First-principles data

crystal & symmetry & case & functional & remark & result \\
\hline
Mn6NiAs2 & P-62m & - & SevenNet-l3i5 (machine-learned potential) & - & bulk modulus 152 GPa \\
MnVB6 & Cm & - & LDA & doubtful: it includes the strain energy of another functional's geometry & formation energy -0.4 eV per atom \\
Hg$_2$Cs$_2$Br$_2$I$_3$Cl & Pm & uniaxially strained by -1.6% along [001] & r2SCAN & - & volume 45 Å³ per atom \\
Ni$_5$GeSi & P4/mmm & (110) in-plane biaxial strain of +1% & r2SCAN & - & volume 12 Å³ per atom \\
1T-ZrTe2 & P-3m1 & - & LDA & - & elastic constant C13 15.87 GPa; elastic constant C33 54.33 GPa; elastic constant C44 20.28 GPa; Poisson's ratio (Hill average) 0.215 \\
Pd$_3$CoGeSi$_3$ & Pm & - & r2SCAN & - & calculated band gap 0.0 eV \\
SnClI & Pnma & -0.5% uniaxial strain along [010] & r2SCAN+rVV10 & - & longest distance from Sn to its first shell of neighbours 3.075 Å; mean transverse strain 0.293 % \\
tetragonal lanthanum orthovanadate & - & (001) in-plane biaxial strain of +1.5% & HSE06 & - & strain normal to the (001) plane -0.720 % \\
Pb$_2$LiNaCl$_6$ & R3 & in the NaLiSn$_2$Cl$_6$ lattice & vdW-DF2 & - & hole mass (harmonic mean over directions) 3.183 m_e \\
NiCoHfSc & F$\bar{4}$3m & +1.12% shear deformation between [001] and [110] & MACE-MPA-0 (machine-learned potential) & - & energy relative to the unstrained cell 0.304 meV/atom; shear stress 0.553 GPa \\
LiRbSe & P4/nmm & - & rev-vdW-DF2 & without LO-TO splitting & highest zone-center phonon 370 cm⁻¹ \\
NbCo2Ag & Fm-3m & - & TM & - & formation energy 0.2 eV per atom \\
PbZnCdSe$_4$ & I$\bar{4}$ & - & PBE0 & - & calculated band gap 1.7 eV \\
hcp Ta & P63/mmc & - & LDA & doubtful & lowest optical phonon at the zone centre (negative if imaginary) -59.91 cm⁻¹ \\
MnCrAs$_2$ & Pmn2$_1$ & (100) in-plane biaxial strain of -0.5% & PBEsol & - & longest distance from Cr to its first shell of neighbours 2.862 Å; strain normal to the (100) plane 0.530 % \\
AuSn$_3$Nb$_8$C$_4$ & Imm2 & external pressure of 6 GPa & r2SCAN & - & lattice constant a 3.186 Å; lattice constant b 27.70 Å; lattice constant c 5.503 Å; density 9.193 g/cm³; mean distance to the nearest neighbour 2.358 Å; shortest distance from C to its first shell of neighbours 2.156 Å \\
LaAuSbBi & Pmm2 & -2% uniaxial strain along [001] & r2SCAN & - & lattice constant a 4.593 Å; lattice constant b 4.596 Å; lattice constant c 10.31 Å; density 10.17 g/cm³; mean distance to the nearest neighbour 3.084 Å; shortest distance from Bi to its first shell of neighbours 2.974 Å \\
Ni$_2$NpSi$_2$ & I4/mmm & - & PBEsol & - & calculated band gap 0.0 eV \\
NaCuH2S2 & Pm & - & r2SCAN & - & density 2.640 g/cm³; mean distance to the nearest neighbour 1.713 Å; lattice constant a 4.043 Å; lattice constant b 4.095 Å; lattice constant c 5.825 Å; β of the conventional cell 95.30 ° \\
Zn$_2$Pt$_3$V & P4/mmm & (001) in-plane biaxial strain of -1.6% & r2SCAN & - & calculated band gap 0.0 eV \\
C12H8AgN5O3 & C2 & at 4.5 GPa & LDA & - & electron effective mass 1.77 electron masses \\
PdNiPt$_2$Zr$_4$ & P1 & ordering with P1 symmetry, 56% of pairs unlike & r2SCAN & - & calculated band gap 0.0 eV \\
Cu$_2$USr$_2$S$_5$ & C2/m & uniaxially strained by +2% along [001] & MACE-MPA-0 (machine-learned potential) & - & energy relative to the unstrained cell 1.645 meV/atom; uniaxial stress, positive in tension 1.164 GPa \\
InMn$_2$Ta & P4/mmm & - & PET-OMat-S (machine-learned potential) & - & shear modulus (Hill average) 50.84 GPa; Young's modulus (Hill average) 127.3 GPa; elastic constant C11 122.7 GPa; elastic constant C12 69.31 GPa; elastic constant C13 63.26 GPa; elastic constant C33 132.5 GPa \\